Task: estimate the r2SCAN+rVV10 with HSE06 band edges result for Ca vacancy in C4H4CaO6 in C2/c (in equilibrium with the phases into which the crystal would decompose) (remark: further charges may be stable).
Answer: formation energy with Fermi level at valence band top (charge 0) 2.89 eV, formation energy with Fermi level at valence band top (charge -1) 6.54 eV and formation energy with Fermi level at valence band top (charge -2) 8.91 eV

Task: estimate the r2SCAN with HSE06 band edges result for titanium incorporated on the tantalum sublattice (TiTa) in trirutile-type Ta<sub>2</sub>MgO<sub>6</sub> (under the most favorable growth conditions for the defect) (remark: further charges may be stable).
Answer: formation energy with Fermi level at valence band top (charge +1) 2.54 eV, formation energy with Fermi level at valence band top (charge 0) 1.73 eV, formation energy with Fermi level at valence band top (charge -1) 2.34 eV and formation energy with Fermi level at valence band top (charge -2) 6.32 eV

Task: estimate the r2SCAN with HSE06 band edges result for interstitial hydrogen (H<sub>i</sub>) in theta-Al<sub>2</sub>O<sub>3</sub> (under the most favorable growth conditions for the defect).
Answer: formation energy with Fermi level at valence band top (charge +1) -1.74 eV, formation energy with Fermi level at valence band top (charge 0) 3.53 eV and formation energy with Fermi level at valence band top (charge -1) 6.95 eV

Task: estimate the r2SCAN+rVV10 with HSE06 band edges result for P on S's site in orthorhombic GeS in Pnma (in the growth that favours it most).
Answer: formation energy with Fermi level at valence band top (charge +1) 1.46 eV, formation energy with Fermi level at valence band top (charge 0) 1.29 eV and formation energy with Fermi level at valence band top (charge -1) 1.38 eV

Task: estimate the r2SCAN with HSE06 band edges result for iron incorporated on the magnesium sublattice (FeMg) in orthorhombic ordered MgSe<sub>0.8</sub>S<sub>0.2</sub> in Immm (4i, frac. coords. 0 0 0.2, growth conditions minimizing the defect's E<sub>form</sub>).
Answer: formation energy with Fermi level at valence band top (charge +2) 0.08 eV, formation energy with Fermi level at valence band top (charge +1) -0.25 eV, formation energy with Fermi level at valence band top (charge 0) 0.58 eV, formation energy with Fermi level at valence band top (charge -1) 3.12 eV and formation energy with Fermi level at valence band top (charge -2) 6.57 eV

Task: estimate the r2SCAN+rVV10 with HSE06 band edges result for lithium incorporated on the mercury sublattice (LiHg) in cinnabar (HgS) in P3<sub>2</sub>21 (under the most favorable growth conditions for the defect) (remark: further charges may be stable).
Answer: formation energy with Fermi level at valence band top (charge +3) 1.15 eV, formation energy with Fermi level at valence band top (charge +1) 0.75 eV, formation energy with Fermi level at valence band top (charge 0) 1.15 eV and formation energy with Fermi level at valence band top (charge -1) 1.56 eV

Q: What does r2SCAN with HSE06 band edges give for lanthanum incorporated on the zinc sublattice (LaZn) in rhombohedral GaInZnO<sub>4</sub> in R3m (under the most favorable growth conditions for the defect) (remark: further charges may be stable)?
A: The formation energy with Fermi level at valence band top (charge +1) is -1.27 eV and the formation energy with Fermi level at valence band top (charge 0) is 1.71 eV.

Q: What does r2SCAN with HSE06 band edges give for zirconium incorporated on the yttrium sublattice (ZrY) in monoclinic Ag<sub>5</sub>YSr<sub>2</sub>S<sub>6</sub> in C2/m (under the most favorable growth conditions for the defect) (remark: further charges may be stable)?
A: The formation energy with Fermi level at valence band top (charge +1) is -0.37 eV, the formation energy with Fermi level at valence band top (charge 0) is 1.19 eV and the formation energy with Fermi level at valence band top (charge -1) is 3.88 eV.

Q: What does r2SCAN+rVV10 with HSE06 band edges give for a vacant selenium site (VSe) in rhombohedral SmNaSe<sub>2</sub> in R-3m (under the most favorable growth conditions for the defect) (remark: further charges may be stable)?
A: The formation energy with Fermi level at valence band top (charge +2) is -2.38 eV, the formation energy with Fermi level at valence band top (charge +1) is -0.80 eV and the formation energy with Fermi level at valence band top (charge 0) is 1.59 eV.

Q: What does r2SCAN with HSE06 band edges give for a phosphorus-on-gallium antisite (PGa) in CuPt-ordered GaAs<sub>0.5</sub>P<sub>0.5</sub> (3a (0, 0, 0), allowed μ<sub>i</sub> giving the lowest defect ΔH<sub>f</sub>)?
A: The formation energy with Fermi level at valence band top (charge -4) is 10.24 eV.

Q: What does r2SCAN+rVV10 with HSE06 band edges give for a vacant arsenic site (VAs) in orthorhombic ordered InAs<sub>0.25</sub>P<sub>0.75</sub> in Amm2 (under the most favorable growth conditions for the defect) (remark: further charges may be stable)?
A: The formation energy with Fermi level at valence band top (charge +1) is 1.08 eV, the formation energy with Fermi level at valence band top (charge 0) is 1.94 eV, the formation energy with Fermi level at valence band top (charge -1) is 2.62 eV and the formation energy with Fermi level at valence band top (charge -2) is 4.27 eV.

Q: What does r2SCAN+rVV10 with HSE06 band edges give for a vacant selenium site (VSe) in orthorhombic InAgSeS in I2<sub>1</sub>2<sub>1</sub>2<sub>1</sub> (under the most favorable growth conditions for the defect) (remark: further charges may be stable)?
A: The formation energy with Fermi level at valence band top (charge +2) is 1.19 eV, the formation energy with Fermi level at valence band top (charge 0) is 1.59 eV, the formation energy with Fermi level at valence band top (charge -1) is 2.93 eV and the formation energy with Fermi level at valence band top (charge -2) is 4.59 eV.

Task: estimate the r2SCAN with HSE06 band edges result for yttrium incorporated on the strontium sublattice (YSr) in orthorhombic Ga<sub>3</sub>LaSrO<sub>7</sub> in Cmm2 (under the most favorable growth conditions for the defect).
Answer: formation energy with Fermi level at valence band top (charge +1) -2.94 eV and formation energy with Fermi level at valence band top (charge -1) 6.33 eV

Task: estimate the r2SCAN with HSE06 band edges result for interstitial O in Zn2BeO3 in Imm2 (in the growth that favours it most).
Answer: formation energy with Fermi level at valence band top (charge +1) 1.84 eV, formation energy with Fermi level at valence band top (charge 0) 2.53 eV, formation energy with Fermi level at valence band top (charge -1) 5.10 eV and formation energy with Fermi level at valence band top (charge -2) 8.43 eV

Q: What does r2SCAN with HSE06 band edges give for magnesium incorporated on the neodymium sublattice (MgNd) in tetragonal TaNdNaKO<sub>5</sub> in P4/nmm (under the most favorable growth conditions for the defect) (remark: further charges may be stable)?
A: The formation energy with Fermi level at valence band top (charge +1) is 1.93 eV, the formation energy with Fermi level at valence band top (charge 0) is 3.04 eV and the formation energy with Fermi level at valence band top (charge -1) is 4.02 eV.

Task: estimate the r2SCAN with HSE06 band edges result for a vacant oxygen site (VO) in β-Lu<sub>2</sub>Si<sub>2</sub>O<sub>7</sub> (growth environment most conducive to this defect, lattice site 2c (0, 0, 0.5)) (remark: further charges may be stable).
Answer: formation energy with Fermi level at valence band top (charge +2) -6.50 eV, formation energy with Fermi level at valence band top (charge +1) -1.66 eV and formation energy with Fermi level at valence band top (charge 0) 1.24 eV